Compound & Symmetry & Method & Interband ε2 (0.5 eV) & Interband ε2 (0.75 eV) & Interband ε2 (1 eV) & Interband ε2 (1.25 eV) & Interband ε2 (1.5 eV) & Interband ε2 (2 eV) \\
\hline
PbCs2F5 & Immm & r²SCAN & 0.00 & 0.00 & 0.00 & 0.00 & 0.00 & 0.00 \\